Calculated properties

Formula	Space group	System	Theory	Remark	Result
dinickel silicide	Pnma, no. 62	freestanding nanowire (growth direction [010], diameter 0.57 nm), 9 atoms/cell, cell formula Ni6Si3, 300 K, I ∥ wire axis	r2SCAN	not checked against measurements; magnetic here, unlike the bulk, perhaps spuriously; functionals differ widely on its moments; another spin state competes	ballistic conductance at E − E_F = -0.2 eV 1.96 G₀; ballistic conductance at E − E_F = -0.1 eV 1.69 G₀; ballistic conductance at E − E_F = +0.1 eV 2.96 G₀; ballistic conductance at E − E_F = +0.2 eV 2.09 G₀
cobalt	Fm-3m, no. 225	freestanding nanowire (growth direction [110], diameter 0.87 nm), longitudinal transport at 300 K, 14 atoms per period	RPBE on rescaled PBEsol geometries	not checked against measurements; a lower magnetic state may have been missed	ballistic conductance at E − E_F = -0.2 eV 12.4 G₀; ballistic conductance at E − E_F = -0.1 eV 11.6 G₀; ballistic conductance at E − E_F = +0.1 eV 10.1 G₀; ballistic conductance at E − E_F = +0.2 eV 11.1 G₀
Pt2Si	I4/mmm	free-standing 0.65 nm diameter [110] nanowire, 12 atoms per repeat, as Pt8Si4, 300 K, current along the wire	RPBE on rescaled r2SCAN geometries	not checked against measurements; partly reconstructed from the ideal cut	ballistic conductance at E − E_F = -0.2 eV 2.01 G₀; ballistic conductance at E − E_F = -0.1 eV 2.22 G₀; ballistic conductance at E − E_F = +0.1 eV 2.07 G₀; ballistic conductance at E − E_F = +0.2 eV 2.87 G₀
tantalum	Im-3m, no. 229	freestanding nanowire (growth direction [110], diameter 1.54 nm), longitudinal transport at 300 K, 48 atoms per period	r2SCAN	not checked against measurements; magnetic here, unlike the bulk, perhaps spuriously; functionals differ widely on its moments	ballistic conductance 9.01 G₀; Sharvin conductance per unit area 0.376 ×10¹⁵ S/m²; ballistic conductance per area normalized to the bulk value 0.221; ratio of electrical conductivity to that of the bulk for a common constant relaxation time 0.0678; percentage of ballistic conductance from the spin channel that dominates transport 50 %